Crystal; Symmetry; System; Theory; Result
AuTe2Cl; Cm; (010) surface, 6.0 Å film; r2SCAN; workfunction 5.46 eV
orthorhombic CsAgSe₄; P2₁2₁2₁; (001) slab, thickness t = 13.9 Å; r2SCAN; electron affinity (EA) 2.64 eV
NiC4N2H8O4; C2/m; -; vdW-DF2; highest spin moment of any atom 1.567 Bohr magnetons
Ni2GeO4; Fd-3m; Cl substituting for O, 1 in 32; r2SCAN; substitutional energy 3.92 eV